DFT results

At the LDA level, BaTl4Sb2 (C2/m, monoclinic) shows a calculated E_gap of 0.00 eV.

According to GW (G0W0@PBE), Ag6AsPO8 (R3) (-1.5% biaxial strain in the (10-10) plane) has a calculated minimum vertical band gap of 1.499 eV.

At the OFR2 level, Au7Ni2 (P-31m, trigonal) shows a density of states within about 0.2 eV of the Fermi energy of 0.627 states/eV per atom.

At the LDA+U level, InCrBF6 (P1, triclinic) (uud state) shows a magnetization M of 0.15 μ_B/atom.